First-principles data

According to GAM, In3Sn3GaBi in No. 25 (remark: doubtful: it includes the strain energy of another functional's geometry) has a formation energy referenced to the P4/mmm phases of In6GaBi and Sn6GaBi of 24.39 meV atom⁻¹.